DFT results

[LAK] Sc₅SbSe₉, two-dimensional structure (remark: doubtful): ionization potential = 5.93 eV
[PBEsol+U] VS₂, two-dimensional structure, +1% in-plane biaxial strain: ionization potential = 6.37 eV
[hybrid DFT (HSE06)] AlLiI₄, two-dimensional structure: ionization potential = 6.68 eV
[DFT (r2SCAN)] ZnSnPCl, two-dimensional structure (remark: doubtful): ionization potential = 4.90 eV
[vdW-DF-cx] Ga₂Bi₂As₃Br₃, two-dimensional structure (remark: doubtful): ionization potential = 5.76 eV
[DFT-PBE] Bi₂Se₂Te, two-dimensional structure, -0.75% in-plane biaxial strain: ionization potential = 5.93 eV
[DFT-PBE] ScGe₂SbS₅, two-dimensional structure (remark: doubtful): ionization potential = 6.42 eV
[HSE06@PBE] GeTe, two-dimensional structure, -3% in-plane biaxial strain: ionization potential = 3.63 eV
[DFT-PBEsol] BiAsS₃, two-dimensional structure, fixed BiSbS₃ cell: ionization potential = 6.00 eV
[PBE0@PBE] MoSe₂, two-dimensional structure, fixed MoS₂ cell: ionization potential = 5.68 eV
[DFT-PBEsol] SnSe, two-dimensional structure, +1% in-plane biaxial strain: ionization potential = 4.34 eV
[SCAN] WSSe, two-dimensional structure (remark: doubtful): ionization potential = 6.00 eV
[revTPSS] Hf₂Se₃S, two-dimensional structure, uniaxially strained by +1.6% along a shortest lattice vector: ionization potential = 5.69 eV
[HSEsol] HAlO2, sheet, +1.2% uniaxial strain in its plane, at right angles to a shortest lattice vector (remark: doubtful: the run may have ended in a false, metastable or unconverged electronic or spin state): ionization potential = 7.03 eV
[DFT-PBEsol] Sn₂ZrSSe₅, two-dimensional structure (remark: doubtful): ionization potential = 5.88 eV
[hybrid DFT (HSE06)] ZnMgSn₆O₈, two-dimensional structure, +1% in-plane biaxial strain (remark: doubtful): ionization potential = 5.41 eV